formula & space group & method & formation energy from the elements [eV atom⁻¹] \\
\hline
Ni$_{3}$Te$_{2}$Se$_{4}$ & C2/m & r²SCAN & -0.27 \\
SrNp2F11 & Ibam & r²SCAN & -3.88 \\
GdCu$_{4}$In & F$\bar{4}$3m & r²SCAN & -0.28 \\
Rb$_{6}$IBr$_{2}$Cl$_{3}$ & C2/m & r²SCAN+rVV10 & -2.07 \\
TlAgHgCl$_{5}$ & C2/c & r²SCAN+rVV10 & -0.80 \\
Ni$_{8}$GeP$_{2}$ & Immm & r²SCAN & -0.34 \\
Hf$_{3}$Mn$_{2}$Fe & P4/mmm & r²SCAN & -0.05 \\
Ga$_{2}$Al$_{2}$Sn & P4/mbm & r²SCAN & 0.16 \\
AgPdF$_{4}$ & P2$_{1}$/c & r²SCAN & -1.42 \\
Tl$_{2}$PmP$_{2}$S$_{7}$ & C2/m & r²SCAN+rVV10 & -0.90 \\
Zr$_{4}$SbN$_{2}$S & P$\bar{6}$m2 & r²SCAN & -1.53 \\
CoGeRuO6 & P-31c & r²SCAN+U & -1.33 \\